| crystal | theory | enthalpy of reaction at 298 K [eV] |
|---|---|---|
| MoBr$_4$/CH$_3$OH process for Mo, MoBr$_4$(g) + 2 CH$_3$OH(g) → Mo(s) + 2 HCHO(g) + 4 HBr(g) | CCSD(T) with measured sublimation enthalpies | 1.76 |
| reaction Ru(EtCp)2(g) + 14 O2(g) → Ru(s) + 14 CO2(g) + 9 H2(g) | CCSD(T) with measured sublimation enthalpies | -58.37 |